Simulation summary

Calculations on vacancies created by randomly removing Sc atoms in AlSc₂ [P6₃/mmc, hexagonal] (5.9 per 100 lattice sites, or 9% of the Sc sites, atoms at rest, averaged over directions) with r2SCAN + Kubo-Greenwood on PBEsol geometries (remark: many defects may have changed form on relaxing) yield a residual resistivity of 164 μΩ cm and a residual resistivity per defect concentration of 28 μΩ cm per % of sites. With RPBE, we obtain for Sn diffusing along the Σ11 (113)[11̄0] STGB of fcc Ir (remark: the same calculation in r2SCAN missed its lab check) an activation energy including any defect formation (along [1-10]) of 2.37 eV, an activation energy including any defect formation (along [33-2]) of 3.27 eV, an activation energy in the easiest direction minus the bulk's of -1.25 eV and an activation energy in the easiest direction minus the bulk's, plus the segregation energy of -1.68 eV. With r2SCAN-D4/SMD//B3LYP-D4, we obtain for the aqueous cleavage of the Si-O bond of SiF3-OSi(OH)F2 (a cluster model of SiO2) by HF (3 further explicit waters, etchant at 1 mol/L, associative path) (remark: this method missed its lab check) a Gibbs energy of the product complex relative to the separated reactants (25 °C) of -3.0 kJ/mol. With HSE06 ΔSCF on r2SCAN+rVV10 geometries, we obtain for a surface Ga atom (bonded to 3 As, and to N of the adsorbate; 0.3 Å below the adsorbate-free surface's top heavy atom; one of 2 alike) beside intact adsorbed Hf(NMe2)4 on clean GaAs(110) surface (coverage 0.74 per nm²) (remark: its lab check passed, but had no case like this) a core-level Ga 2p3/2 binding-energy shift (relative to the substrate's own line) of 0.03 eV. Calculations on the band of the Si-O stretch of OH bonded to In and Si (one mode per cell) at the reacting site after the step In-O-H* + HfCl4 → In-O-HfCl3* + HCl (earlier: InMe3 binds at O-H and loses Me as CH4, then H2O replaces the grafted group's Me with OH, releasing CH4 (twice)) on α-cristobalite SiO2(101) with 4.9 single silanols per nm² (1.6 nm² cell) with GGA-PBEsol (remark: not checked against measurements; another conformer than in r2SCAN+rVV10; the product may have lower forms; rough, from few k-points) yield an infrared intensity (per cell, summed over both in-plane directions) of 230 km/mol. With GGA-PBEsol, we obtain for Fe hopping between interstitial positions in cubic yttrium(III) oxide (path: the lowest for long-range travel, charge 0) (remark: a rival form or path lies close; the supercell may bias an open shell's anisotropy; not checked against measurements) a slope of the migration barrier with tensile biaxial strain in the (001) plane (minimum over orientations) of -52 meV/%, a slope of the migration barrier with tensile biaxial strain in the (001) plane (maximum over orientations) of 14 meV/%, a slope of the migration barrier with tensile strain under uniaxial stress along [110] (minimum over orientations) of -51 meV/% and a slope of the migration barrier with tensile strain under uniaxial stress along [110] (maximum over orientations) of 48 meV/%. With collision-limit rate theory on ωB97M-V//ωB97X-D3(BJ), we obtain for the gas-phase oxidative addition CoCp(CO) + HBr → CoHCpBr(CO) (remark: this method missed its lab check on rates; no saddle was found, and the real rate may be far lower; a species has a lower, rearranged form; needs a change of spin, so may be far slower; another path, which needs no crossing of spins, may set the rate; may be far slower at low pressure) a log10 of an upper bound on the rate constant in cm³ molecule⁻¹ s⁻¹ (100 °C, singlet path, high-pressure limit) of -9.5, a log10 of an upper bound on the rate constant in cm³ molecule⁻¹ s⁻¹ (200 °C, singlet path, high-pressure limit) of -9.5, a log10 of an upper bound on the rate constant in cm³ molecule⁻¹ s⁻¹ (300 °C, singlet path, high-pressure limit) of -9.4 and a log10 of an upper bound on the rate constant in cm³ molecule⁻¹ s⁻¹ (400 °C, singlet path, high-pressure limit) of -9.5. With GGA-PBEsol, we obtain for Sr-doped polar orthorhombic HfO₂ (Pca2₁) with Sr on 6.25% of cation sites and charge-compensating vacancies on 3.12% of O sites (clamped to the polar phase's (111) plane at +2% biaxial strain, in its own lowest orientation, one quasi-random Hf30Sr2O62 cell) (remark: not checked against measurements; the polar phase is strongly distorted; the best-oriented polar phase is strongly distorted) an energy relative to the polar Pca21 film of 0.0 meV per formula unit. With r²SCAN, we obtain for hcp Ru Σ7 (0001) twist grain boundary containing Zr (most stable site, one solute atom per 1.33 nm²) a shortest Zr-Ru distance from the solute of 2.63 Å, a Bader charge of the Zr solute of 1.58 e and a Voronoi volume of the Zr solute of 15.1 Å³. Calculations on the reaction AlH(CH3O)* → Al(CH3O)* + H* on Al-terminated D023-ZrAl3(110) with harmonic transition-state theory on optB88-vdW//rev-vdW-DF2 (remark: the same calculation in rev-vdW-DF2 missed its lab check on barriers) yield a log10 of the forward rate constant in s⁻¹ (200 °C) of 6.5, a log10 of the forward rate constant in s⁻¹ (300 °C) of 7.6, a log10 of the forward rate constant in s⁻¹ (400 °C) of 8.4 and a log10 of the backward rate constant in s⁻¹ (300 °C, per site at unit coverages) of 11.9. Calculations on Pd diffusing by the vacancy mechanism in rhodium monosilicide [Pnma, orthorhombic] (on Si's site, paired with a vacancy of Si, axes b < a < c) with PBEsol on r2SCAN geometries (remark: not checked against measurements; activation energies built on it missed their lab check) yield a migration barrier (along [010]) of 0.60 eV, a upper bound on the migration barrier (in all three dimensions) of 1.94 eV and a top of the highest hop in which the guest moves (above the lowest guest-vacancy pair) of 0.06 eV. With LAK on r2SCAN geometries, we obtain for an O atom (bonded to 3 Ga; 2.80 Å from the defect) at an O vacancy holding two H (charge 0; as two H on metals; the missing O was bonded to 3 Ga; nearest metals Ga at 1.8 Å, Ga at 2.1 Å, Ga at 2.2 Å, Ga at 3.1 Å and Zn at 3.4 Å) in amorphous Ga-Zn oxide (Ga:Zn = 5:1) (remark: such values missed their lab check; a learned potential made the glass) a quadrupole coupling C_Q of ¹⁷O of 4.30 MHz.